{"compound": "4H-SiC", "space_group": "P63mc", "system": "interstitial Mg, 4H polytype, charge +2, no free-carrier scattering, 1e20 defects/cm³", "method": "HSE06 (partly with r2SCAN force constants) + T-matrix and Boltzmann transport", "remark": "the same calculation in r2SCAN missed its lab check on dopants that give free carriers; the defect's scattering is probably a little low; from a small supercell, whose images affect the defect strongly", "mean phonon-defect scattering rate (2 THz) [ns⁻¹]": 0.11, "mean phonon-defect scattering rate (3 THz) [ns⁻¹]": 0.58, "mean phonon-defect scattering rate (4 THz) [ns⁻¹]": 2.0, "mean phonon-defect scattering rate (6 THz) [ns⁻¹]": 13, "mean phonon-defect scattering rate (8 THz) [ns⁻¹]": 110, "mean phonon-defect scattering rate (12 THz) [ns⁻¹]": 160}